{"formula": "LiCaBi", "sg": "P4/nmm", "xc": "HSE06 with spin-orbit coupling", "calculated Eg [eV]": 0.67}